Simulation summary

We ran transition-state theory on ωB97M-V//r2SCAN+rVV10 on the reaction C4H9S* + H* → BuSH at a full inhibitor layer of butanethiol (bound by BuSH + NH2* → C4H9S* + NH3; 3.8 per nm²) on aminated m-HfO2(001) with 3.8 bridging NH2/nm² and 3.8 bridging OH/nm² (1.06 nm² supercell) (remark: r2SCAN+rVV10 missed its lab check on layers' densities and losses; a lower path may exist; the slab has a lower form) and found that its Arrhenius parameter E_a for the forward rate constant at 250 °C is 1.17 eV, its log10(k_f/s⁻¹) at 250 °C is 2.4 and its log10 of the backward rate constant (s⁻¹) at 250 °C is 6.7. When the reaction C3H4F3S* → C3H4F3* + S* at a full inhibitor layer of CF3C2H4SH (bound by CF3C2H4SH → C3H4SF3* + ½ H2; 6.1 per nm²) on clean (111) facet of Cu (1.48 nm² supercell) is calculated with transition-state theory on rev-vdW-DF2//r2SCAN+rVV10 (remark: r2SCAN+rVV10 missed its lab check on layers' densities and losses; a structure isn't fully relaxed; with estimated vibrations), the Arrhenius parameter E_a for the forward rate constant at 250 °C is 1.39 eV, the log10(k_f/s⁻¹) at 250 °C is -0.4 and the log10(r_fwd / s⁻¹) per site at 250 °C, reverse reaction neglected is -0.4. When the reaction C2H5S2* → C2H5S* + S* at a full inhibitor layer of 1,2-ethanedithiol (bound by ethanedithiol → C2H5S2* + ½ H2; 3.4 per nm²) on bare W(110) (1.48 nm² cell) is calculated with transition-state theory on optB88-vdW//r2SCAN+rVV10 (remark: r2SCAN+rVV10 missed its lab check on layers' densities and losses; with estimated vibrations), the Arrhenius parameter E_a for the forward rate constant at 250 °C is 0.22 eV, the log10(k_f/s⁻¹) at 250 °C is 11.0 and the log10(r_fwd / s⁻¹) per site at 250 °C, reverse reaction neglected is 11.0.